Computed values

| Crystal | Symmetry | Method | Remark | E − E(Cc) [meV per atom] |
|---|---|---|---|---|
| orthorhombic Cu2GeTe3 | Fdd2 | GAM | doubtful: it includes the strain energy of another functional's geometry | 1.24 |